Computed values

| formula | symmetry | case | functional | result |
|---|---|---|---|---|
| HfNb2TiC4 | P2/m, no. 10 | - | DFT (PBEsol) | density of states within about 0.2 eV of the Fermi energy 0.312 states/eV per atom; G_Hill 207.2 GPa; Hill Young's modulus EH 501.1 GPa; Poisson's ratio νH in the Hill approximation 0.209; polycrystalline P-wave velocity 8.073 km/s; transverse acoustic velocity vT in polycrystalline form 4.894 km/s |
| HfMo2C3 | P-3m1, no. 164 | - | HISS+SOC | density of states within about 0.2 eV of the Fermi energy 0.441 states/eV per atom |
| CoTeI | Pmmn, no. 59 | - | DFT (r2SCAN) | density of states within about 0.2 eV of the Fermi energy 0.340 states/eV per atom |
| Ti4N3 | Cmmm, no. 65 | - | DFT (r2SCAN) | density of states within about 0.2 eV of the Fermi energy 0.505 states/eV per atom |
| CaCuGa2Si | Imm2, no. 44 | - | mBEEF | density of states within about 0.2 eV of the Fermi energy 0.195 states/eV per atom |
| Cu2CdPbS2Se2 | C2 | - | r2SCAN+rVV10+SOC | density of states within about 0.2 eV of the Fermi energy 0.179 states/eV per atom |
| Zr5Ru3 | P4/mmm, no. 123 | under uniaxial strain of -0.75% in the [110] direction | hybrid DFT (HSE06) | density of states within about 0.2 eV of the Fermi energy 0.526 states/eV per atom; total energy per atom referenced to zero strain 0.543 meV/atom; stress along the uniaxial loading direction (positive for tension) -1.353 GPa |
| SnSi4GeC4 | Cm | - | DFT (PBEsol) | density of states within about 0.2 eV of the Fermi energy 0.088 states/eV per atom |
| IrAl2 | Immm, no. 71 | - | DFT (r2SCAN) | density of states within about 0.2 eV of the Fermi energy 0.169 states/eV per atom; ⟨vF⟩ 8.334 10⁵ m/s |
| ordered CaGa1.5Al0.5 | Cm, no. 8 | - | r2SCAN-L | density of states within about 0.2 eV of the Fermi energy 0.325 states/eV per atom |
| TiVW2N4 | Amm2, no. 38 | - | r2SCAN+SOC | density of states within about 0.2 eV of the Fermi energy 0.288 states/eV per atom |
| HfZrCoNi | Amm2, no. 38 | biaxially strained by +2% in the (001) plane | SCAN+rVV10 | density of states within about 0.2 eV of the Fermi energy 0.749 states/eV per atom; ⟨vF⟩ 3.172 10⁵ m/s |